DFT results

tetragonal SrC2, gap: HSE06, wavelength: 225, period: 100, width: 30, height: 150
functional: Meep, on r2SCAN with the gap of HSE06
extinction ratio of the wire-grid polarizer at 225 nm: 7.8 dB
optical transmittance of the wire grid at a wavelength of 225 nm: 70 %

PaPdGa5 [P4/mmm]
functional: DFT-r2SCAN
volume per atom: 18.4 Å3/atom

SrMgCu10 [Pmmm]
functional: DFT-r2SCAN
computed electronic band gap: 0.00 eV

ScHfSn [P63/mmc]
functional: r2SCAN, for the best-conducting or the mean polarisation
remark: above a zero of ε1 at 1.54 eV that is too damped to count
lowest plasmon energy ħω_p (highest-conductivity or averaged polarization): 16.01 eV

AgGaAl4S8 [P-42m]
functional: DFT-r2SCAN
formation energy from the elements: -1.06 eV per atom

epsilon-Zn(OH)2
functional: HSE06+D3
formation energy from the elements: -1.26 eV per atom
lab value: formation enthalpy = -153.5 kcal/mol (I, 298 K, stable form)

MnPtSeO6 [P-31c]
functional: r2SCAN+U
magnetic moment per atom: 0.00 μB per atom

Zn2SnGeP4 [I-4]
functional: r2SCAN+rVV10
formation energy from the elements: -0.27 eV per atom

LiPrAsH [P4/nmm]
functional: DFT-r2SCAN
ρ_calc: 5.40 g cm⁻³
ΔE vs. competing phases: 16 meV atom⁻¹

Pb2ZrTiO6 [Fm-3m]
functional: DFT-r2SCAN
magnetic moment per atom: 0.00 μB per atom

Cs2TiCl6 [Fm-3m]
functional: r2SCAN's bands fitted to HSE06's (with spin-orbit coupling)
band gap E_g used in the calculation (HSE06 including spin–orbit interaction, overlap counted as negative): 3.55 eV

La2S3 [Pnma], (201) surface
functional: DFT-r2SCAN
specific surface energy: 0.59 J m-2

BaCd2O3(010) slab [Immm]
functional: DFT-r2SCAN
E_vac − E_VBM: 4.55 eV

SmV2O6(IO3) [Pbcm]
functional: DFT-HSE06
remark: 4f levels left out
computed minimum direct band gap: 3.89 eV

Ho2O2(SO4) [C2/c], (310) surface
functional: DFT-r2SCAN
specific surface energy: 0.76 J m-2

Y3Pd2Zn9 [Immm]
functional: r2SCAN, quasi-harmonic to first order
α_V/3 at 300 K (r2SCAN): 16.5 ppm/°C
mean linear CTE (300–1000 K, r2SCAN): 17.1 ppm/°C
r2SCAN Grüneisen parameter γ at 300 K: 1.98
(∂P/∂T)_V at 300 K (r2SCAN): 4.57 MPa/K